Computed values

CsCeNiS3 (Cmcm); r²SCAN+rVV10; mean electron effective mass: 11.00 electron masses
LuOBr (P4/nmm); r²SCAN+rVV10; mean electron effective mass: 0.52 electron masses
monoclinic HgInBF<sub>4</sub> (C2/m, No. 12); r²SCAN+rVV10; mean electron effective mass: 0.62 electron masses
MnFeV4O12 (C2); r²SCAN+U; mean electron effective mass: 5.10 electron masses
monoclinic strontium zinc fluoride SrZnF<sub>4</sub> (P2<sub>1</sub>/c, No. 14); DFT (r2SCAN); mean electron effective mass: 0.55 electron masses
tetragonal KFeCl<sub>2</sub>F (P4/mmm, No. 123); r²SCAN+U; mean electron effective mass: 1.00 electron masses
monoclinic rubidium terbium erbium sulfide Rb<sub>3</sub>TbEr<sub>2</sub>S<sub>6</sub> (C2/m, No. 12); r²SCAN+rVV10; mean electron effective mass: 0.53 electron masses
ZnAuF5 (P-1); DFT (r2SCAN); mean electron effective mass: 3.20 electron masses
FeAl2S4 (I-42m); DFT (r2SCAN); mean electron effective mass: 13.00 electron masses
SrIn2S4 (Cmcm); DFT (r2SCAN); mean electron effective mass: 0.35 electron masses
orthorhombic cesium copper palladium oxide Cs<sub>2</sub>CuPdO<sub>4</sub> (Amm2, No. 38); DFT (r2SCAN); mean electron effective mass: 24.00 electron masses
triclinic ZnInAlTe<sub>2</sub>Se<sub>2</sub> (P1, No. 1); r²SCAN+rVV10; mean electron effective mass: 0.27 electron masses
rhombohedral strontium indium uranium sulfide Sr<sub>2</sub>InUS<sub>6</sub> (R3, No. 146); r²SCAN+rVV10; mean electron effective mass: 2.30 electron masses
LiBa4Mo2N7 (P2/c); DFT (r2SCAN); mean electron effective mass: 1.30 electron masses
orthorhombic KW<sub>2</sub>O<sub>5</sub>(AsO<sub>4</sub>) (P2<sub>1</sub>2<sub>1</sub>2<sub>1</sub>, No. 19); DFT (r2SCAN); mean electron effective mass: 1.80 electron masses
tetragonal cesium nickel bromide Cs<sub>2</sub>NiBr<sub>5</sub> (I4mm, No. 107); r²SCAN+U+rVV10; mean electron effective mass: 2.50 electron masses